DFT results

Formula; Symmetry; System; Method; Remark; Result
tetragonal RuLa5Se4; I4/m; -; rev-vdW-DF2; doubtful: it includes the strain energy of another functional's geometry; heat of formation -1.6 eV per atom
monoclinic HfY5N6; C2/m; P = 5 GPa; HSE; -; calculated band gap 0.0 eV
Sr3CoPtO6; R-3c; -; DFT-LDA; -; total magnetic moment per atom 0.3 μB per atom
hexagonal Pd2NiLa3Mg3; P-62m; +2% biaxial strain parallel to (10-10), zero out-of-plane strain; HSE; -; "DOS within ~0.2 eV of E_F 0.630 states/eV per atom; energy relative to the unstrained structure 7.434 meV/atom; average in-plane normal stress (+ tensile, − compressive) 2.369 GPa"
rhombohedral Al4CoRh2Ir; R-3m; -; r²SCAN; -; calculated band gap 0.0 eV
orthorhombic Cr2Nb2TaN5; Imm2; P = 5 GPa; r²SCAN; -; total magnetic moment per atom 0.5 μB per atom
rhombohedral MoTiN2; R-3m; -; GGA-PBEsol; -; atomic volume 10 A^3/atom
monoclinic Ga3Ru7; C2/m; -; MACE-MPA-0 (machine-learned potential); -; heat of formation 0.0 eV per atom
rhombohedral NaBrF2; R-3m; -; PBEsol+SOC; -; calculated smallest direct gap 1.393 eV
tetragonal Ni2Co2Fe3Mn3; P4mm; (001) biaxial strain, ε = -1.5%; SOGGA; doubtful; "DOS within ~0.2 eV of E_F 1.357 states/eV per atom; spin polarisation near the Fermi level 15.65 %; maximum spin magnetic moment on a single atom 2.214 Bohr magnetons"
tetragonal ordered Ba3Si0.5Ge0.5O; I-42m; -; r²SCAN; -; "lattice parameter a 7.563 Å; unit-cell parameter c 10.78 Å; calculated density 5.151 g/cm3; average nearest-neighbor distance ⟨d_NN⟩ 2.857 Å; distance from germanium to the closest atom in its first coordination shell 3.432 Å; distance from germanium to the furthest atom in its first coordination sphere 3.781 Å"
tetragonal Al8Ag2Ni3Rh3; P4/mmm; -; GGA-PBEsol; -; wavenumber of the lowest-lying optical phonon at the Brillouin zone centre (negative if imaginary) 86.46 cm⁻¹
trigonal Ga2Ir2Ge; P-3m1; -; MACE-MPA-0 (machine-learned potential); doubtful: it relaxed to a cell whose proportions differ from the given one's by over 8%; atomic volume 16 A^3/atom
monoclinic NbTa2TiS8; P2/m; under +5.4% shear between [100] and [001]; r2SCAN+rVV10; -; DOS within ~0.4 eV of E_F 0.466 states/eV per atom
orthorhombic Ni3Sr4P; Pmm2; -; PET-OMat-S (machine-learned potential); -; wavenumber of the lowest-lying optical phonon at the Brillouin zone centre (negative if imaginary) 48.68 cm⁻¹
triclinic C3H3P7S3; P-1; -; rVV10; -; bulk modulus B_0 14 GPa